First-principles data

* c-diindium trioxide, Ru(In), charge +2, spin 3/2, on the In site with 6 O at a mean 2.18 Å, about S6 symmetry, nucleus: In with 6 O at 2.11 to 2.24 Å, 3.85 Å from the atom with the most spin, mean of 6 alike: r²SCAN on HSE06 geometries quadrupole coupling eQVzz/h of ¹¹⁵In -133 MHz, net spin on the atom (in its Voronoi cell) 0.002 electrons
* indium gallium zinc oxide (InGaZnO4) (P2/m), Si(Ga)–F(i) complex, Ga and Zn ordered in rows, charge +1, spin 1/2, about C1 symmetry, nucleus: In with 6 O at 2.15 to 2.25 Å, 4.93 Å from the atom with the most spin: r²SCAN on HSE06 geometries (remark: a lower, rearranged state exists) quadrupole coupling eQVzz/h of ¹¹⁵In 185 MHz, net spin on the atom (in its Voronoi cell) -0.001 electrons